LaLuSc2O6 in P-3m1, biaxially strained by +1% in the (0001) plane, cell otherwise fixed by r2SCAN -> CBM effective mass 0.96 m₀
Cs3NbO8 in I-42m by PBEsol -> CBM effective mass 1.70 m₀
ordered AlP0.25As0.75 in Pmm2 by r2SCAN -> CBM effective mass 0.31 m₀
Sr3HfTiO7 in I4mm, +2% isotropic strain within the (110) plane by r2SCAN -> CBM effective mass 0.73 m₀
Mg2NCl in R-3m by LDA -> CBM effective mass 0.23 m₀
ordered InP0.75As0.25 in Cm, +0.5% isotropic strain within the (001) plane by r2SCAN -> CBM effective mass 0.06 m₀
CsRbPtI6 in F-43m by r2SCAN -> CBM effective mass 0.38 m₀
Sn2PbZrO6 in Fm-3m by r2SCAN -> CBM effective mass 0.28 m₀
PbZn4Se5 in Imm2 by vdW-DF2 (remark: doubtful) -> CBM effective mass 0.69 m₀
FeP2 in Pnnm, at the lattice parameters of FeAs2 by PBEsol (remark: doubtful: the gap is so narrow that the bands may be inverted) -> CBM effective mass 1.44 m₀
ordered Cd0.2Zn0.8S in P3m1 by PBE -> CBM effective mass 0.20 m₀
Cu2WS2Se2, 2D sheet, isotropic in-plane strain of +1.6% by LDA -> CBM effective mass 1.07 m₀